| Compound | Symmetry | Case | Functional | Remark | Result | observed |
|---|---|---|---|---|---|---|
| InCrMo2O8 | P-3m1, #164 | - | r2SCAN+U | has imaginary modes | phonon ω_min (imaginary modes negative) -45 1/cm; maximum phonon frequency 991 1/cm | - |
| Ca2AlVO5 | Cm | - | r2SCAN+U | - | rms vibrational amplitude of calcium along a single axis at T = 0 K 0.048 Å; rms vibrational amplitude of aluminum along a single axis at T = 0 K 0.043 Å; rms vibrational amplitude of vanadium along a single axis at T = 0 K 0.037 Å; rms vibrational amplitude of oxygen along a single axis at T = 0 K 0.057 Å | - |
| CdCl2-type CdBr2 | - | holes | HSE06 with spin–orbit coupling | - | Seebeck coefficient at 900 K and a carrier concentration of 1e+18 cm⁻³ 848 μV/K; Seebeck coefficient at 900 K and a carrier concentration of 1e+19 cm⁻³ 650 μV/K; Seebeck coefficient at 900 K and a carrier concentration of 1e+20 cm⁻³ 452 μV/K; Seebeck coefficient at 900 K and a carrier concentration of 1e+21 cm⁻³ 254 μV/K | - |
| KV3O8 | P21/m, #11 | - | r2SCAN | - | maximum polar LO phonon wavenumber 1074 1/cm | - |
| HgCd3S4 | P-43m, #215 | - | HSE06 | - | optical dielectric constant 5.70; refraction index 2.39; Δn 0.000; reflectivity below the band gap 0.168; α_el 29.3 Å³ per formula unit | - |
| Be2SiO4 | R-3, #148 | - | HSE06 | - | optical dielectric constant 2.71; refraction index 1.65; Δn 0.015; reflectivity below the band gap 0.060; α_el 5.34 Å³ per formula unit | refractive index = 1.654 (phenacite, at 589 nm, single listed index), size of the birefringence = 0.016 (phenakite, single crystal, at 589 nm) |
| Ti2Ni2GaSb | I-42d, #122 | - | r2SCAN | - | static ε_r 28 | - |
| CuCdGaS3 | Cm, #8 | - | r2SCAN | - | maximum e_33 over all directions 0.32 C m⁻²; maximum d_33 over all directions 4.1 pC/N; maximum shear piezoelectric coefficient d 6.7 pC/N; magnitude of d_h 0.2 pC/N; maximum g_33 over all directions 45.7 mV m/N; largest squared electromechanical coupling coefficient for thickness vibration 0.9 % | - |
| Tl3TiOF5 | P1 | - | r2SCAN | has imaginary modes; without LO-TO splitting | highest phonon wavenumber at q = 0 (without LO–TO splitting) 781 1/cm | - |
| Sc4GeTe4 | C2/m, #12 | - | r2SCAN+rVV10 | - | first moment of the normalized scandium partial phonon density of states 187 1/cm; first moment of the normalized germanium partial phonon density of states 164 1/cm; first moment of the normalized tellurium partial phonon density of states 105 1/cm | - |
| Li4SrCaSi2O8 | Pbcm, #57 | - | r2SCAN | - | rms displacement of Ca along the a axis at 298 K 0.079 Å; rms displacement of Ca along the b axis at 298 K 0.083 Å; u_rms,∥c(Ca, 298 K) 0.075 Å; rms displacement of Si along the a axis at 298 K 0.061 Å; rms displacement of Si along the b axis at 298 K 0.062 Å; u_rms,∥c(Si, 298 K) 0.063 Å | - |
| manganochromite (MnCr2O4) | - | - | r2SCAN+U | without LO-TO splitting | highest phonon wavenumber at q = 0 (without LO–TO splitting) 683 1/cm | - |
| CaVSi2O6 | C2/c | at 600 K | r2SCAN+U | - | a-axis lattice thermal conductivity of a single 100 nm grain 3.1 W/m-K; lattice thermal conductivity κ_L of an individual 100 nm crystallite along the b axis 2.7 W/m-K; grain-interior phonon thermal conductivity parallel to c at 100 nm grain size 5.2 W/m-K | - |
| BiGaO3 | Pmc21, #26 | at a temperature of 300 K | r2SCAN | - | 50% thermal conductivity accumulation frequency 51 1/cm; 90% thermal conductivity accumulation frequency 286 1/cm | - |
| BaTeS3 | Pnma, #62 | - | r2SCAN+rVV10 | - | rms displacement of Ba along the a axis at 298 K 0.129 Å; rms displacement of Ba along the b axis at 298 K 0.140 Å; u_rms,∥c(Ba, 298 K) 0.123 Å; rms displacement of Te along the a axis at 298 K 0.102 Å; rms displacement of Te along the b axis at 298 K 0.106 Å; u_rms,∥c(Te, 298 K) 0.115 Å | - |
| MgFeGeO4 | Imma | at 300 K | r2SCAN+U | - | lattice thermal conductivity κ_L in the a direction 20 W/m-K; κ_L,b 22 W/m-K; c-axis lattice thermal conductivity 20 W/m-K | - |